Calculated properties

Compound; Space group; System; Method; Computed lowest direct band-gap energy E_dir [eV]; experiment
GaTe; -; sheet, +0.75% biaxial strain in its plane; WC; 1.484; -
SnO2; P6222; -; hybrid DFT (HSE06); 3.545; SnO2 (tetragonal, P42/mnm): band gap 3.6 eV
Pb2SnZr3O9; P-3m1; same cell size and shape as Pb2SnTi3O9; HSEsol; 2.950; -
HfZrO4; P21/m; -1.2% biaxial strain in the (010) plane; PBE+rVV10L; 4.294; -
Ga3Al2P3As2; R3m; +3% shear deformation between [0001] and [1-100]; DFT-PBEsol; 1.210; -
SrZrO3; Imma; -; PBEsol0; 5.928; -
GeSiO4; P21/c; +2% uniaxial strain along [001], other dimensions held; HSE06@PBE; 4.300; -
BaPbZr2O6; Pmm2; +1% isotropic strain within the (001) plane; PW91; 3.341; -